First-principles data

* Ti2HfCaO7 [No. 2], self-localized electron: r2SCAN polaron self-trapping energy 0.59 eV, level depth from the CBM (E_CBM − E) 1.34 eV, energy cost of the lattice distortion 0.75 eV, hopping activation energy Ea 0.29 eV